| Compound | System | Functional | d(Al_ads–Ru_surf), shortest [Å] | z(Al, precursor) − z(top heavy atom, undisturbed layer) [Å] | Bader net charge of the adsorbate [e] |
|---|---|---|---|---|---|
| bare Ru(0001) | trihydrido(trimethylamine)aluminium adsorbed on a full inhibitor layer of (dimethylamino)trimethylsilane (bound by SiMe3(NMe2) → SiC5H14N* + ½ H2; 1.9 per nm²), less one molecule per cell,, 1.57 nm² cell | r2SCAN+rVV10 | 2.40 | -2.8 | 0.80 |